Ga4N3Sb in P3m1 by r²SCAN -> theoretical density 5.878 g/cc, mean nearest-neighbour distance 2.043 angstrom, lattice parameter along the a axis 3.167 angstrom, c-axis lattice parameter 14.40 angstrom, mean distance d_avg of the 4 nearest atoms from the Sb site 3.053 angstrom
TiAgZnAl in F-43m, no. 216 by r²SCAN -> theoretical density 6.556 g/cc, mean nearest-neighbour distance 2.733 angstrom, lattice parameter along the a axis 6.311 angstrom, mean distance d_avg of the 8 nearest atoms from the Ag site 2.733 angstrom